alpha-rhombohedral B was studied in r2SCAN+rVV10, where its formation energy per atom equals 0.00 eV atom⁻¹. Measurements on B (amorphous) find a formation enthalpy of 0.9 kcal/mol (298 K).